Computed values

Be2Mg3Se2Te3 [R3m], -2% biaxial strain in the (0001) plane
functional: r2SCAN+rVV10
electron band mass: 0.24 mₑ